When a neutral fluorine monovacancy (2-fold site) in F5NaNbORb2 (I4mm) (30-atom host supercell, chemical potentials taken from the elemental phases) is calculated with HSE06 (remark: doubtful: it includes the strain energy of another functional's geometry), the E_form is 6.47 eV.

When a gallium-on-aluminum substitution (site 2 of 5) in Al7Co (P2/m) (on 1 of 28 sublattice sites) is calculated with PBEsol, the electronic density of states near the Fermi level (within about 0.4 eV) is 0.463 states/eV per atom.